* L10 MgIn: PBEsol + Boltzmann transport (remark: the same calculation in r2SCAN missed its lab check) phonon-limited resistivity at 295 K (along a) 4.79 μΩ cm, phonon-limited resistivity at 295 K (along c) 5.97 μΩ cm, phonon-limited resistivity at 295 K (averaged over directions) 5.13 μΩ cm
* initially bare Pt(111), after adsorbing 7.5 Cl per nm², removal of one surface atom as PtCl2(g), 0.80 nm² cell: RPBE//r2SCAN+rVV10 (remark: not checked against measurements; an upper bound) removal energy (at the easiest site found, with any ligands taken from the surface) 1.58 eV